Task: estimate the r2SCAN meta-GGA result for La4N2Se2S in C2/m, #12.
Answer: vibrational Helmholtz energy A_vib at 50 K 35 meV per atom, vibrational Helmholtz energy A_vib at 100 K 31 meV per atom, vibrational Helmholtz energy A_vib at 200 K 11 meV per atom, vibrational Helmholtz energy A_vib at 298 K -19 meV per atom, vibrational Helmholtz energy A_vib at 600 K -154 meV per atom and vibrational Helmholtz energy A_vib at 1000 K -390 meV per atom

Q: What does r2SCAN+U give for Sr3MgCoO6 in C2/c, #15?
A: The vibrational Helmholtz energy A_vib at 50 K is 59 meV per atom, the vibrational Helmholtz energy A_vib at 100 K is 57 meV per atom, the vibrational Helmholtz energy A_vib at 200 K is 48 meV per atom, the vibrational Helmholtz energy A_vib at 298 K is 31 meV per atom, the vibrational Helmholtz energy A_vib at 600 K is -60 meV per atom and the vibrational Helmholtz energy A_vib at 1000 K is -236 meV per atom.

Task: estimate the r2SCAN meta-GGA result for Tb2OS2 in P21/c.
Answer: vibrational Helmholtz energy A_vib at 50 K 42 meV per atom, vibrational Helmholtz energy A_vib at 100 K 39 meV per atom, vibrational Helmholtz energy A_vib at 200 K 23 meV per atom, vibrational Helmholtz energy A_vib at 298 K -2 meV per atom, vibrational Helmholtz energy A_vib at 600 K -119 meV per atom and vibrational Helmholtz energy A_vib at 1000 K -334 meV per atom

Task: estimate the r2SCAN meta-GGA result for SrSi(BO3)2 in R-3.
Answer: vibrational Helmholtz energy A_vib at 50 K 107 meV per atom, vibrational Helmholtz energy A_vib at 100 K 107 meV per atom, vibrational Helmholtz energy A_vib at 200 K 101 meV per atom, vibrational Helmholtz energy A_vib at 298 K 90 meV per atom, vibrational Helmholtz energy A_vib at 600 K 29 meV per atom and vibrational Helmholtz energy A_vib at 1000 K -101 meV per atom

Task: estimate the r2SCAN+U result for Ce2SiO4Te in Pbcm.
Answer: vibrational Helmholtz energy A_vib at 50 K 63 meV per atom, vibrational Helmholtz energy A_vib at 100 K 60 meV per atom, vibrational Helmholtz energy A_vib at 200 K 47 meV per atom, vibrational Helmholtz energy A_vib at 298 K 25 meV per atom, vibrational Helmholtz energy A_vib at 600 K -76 meV per atom and vibrational Helmholtz energy A_vib at 1000 K -266 meV per atom

Task: estimate the r2SCAN+rVV10 result for InAsS3 in Pnma, #62.
Answer: vibrational Helmholtz energy A_vib at 50 K 35 meV per atom, vibrational Helmholtz energy A_vib at 100 K 31 meV per atom, vibrational Helmholtz energy A_vib at 200 K 13 meV per atom, vibrational Helmholtz energy A_vib at 298 K -16 meV per atom, vibrational Helmholtz energy A_vib at 600 K -145 meV per atom and vibrational Helmholtz energy A_vib at 1000 K -376 meV per atom

Q: What does r2SCAN meta-GGA give for Sr7CaPt2O12 in R32?
A: The vibrational Helmholtz energy A_vib at 50 K is 53 meV per atom, the vibrational Helmholtz energy A_vib at 100 K is 51 meV per atom, the vibrational Helmholtz energy A_vib at 200 K is 39 meV per atom, the vibrational Helmholtz energy A_vib at 298 K is 19 meV per atom, the vibrational Helmholtz energy A_vib at 600 K is -81 meV per atom and the vibrational Helmholtz energy A_vib at 1000 K is -271 meV per atom.

Q: What does r2SCAN meta-GGA give for Be3Al2Si6O18 in P6/mcc?
A: The vibrational Helmholtz energy A_vib at 50 K is 104 meV per atom, the vibrational Helmholtz energy A_vib at 100 K is 104 meV per atom, the vibrational Helmholtz energy A_vib at 200 K is 99 meV per atom, the vibrational Helmholtz energy A_vib at 298 K is 90 meV per atom, the vibrational Helmholtz energy A_vib at 600 K is 32 meV per atom and the vibrational Helmholtz energy A_vib at 1000 K is -94 meV per atom.